First-principles data

HfTi₂N₃(101̄0) slab [P3̄m1, no. 164], film 10.6 angstroms in thickness
functional: AM05
remark: doubtful: it includes the strain energy of another functional's geometry
surface energy: 2.91 J/m2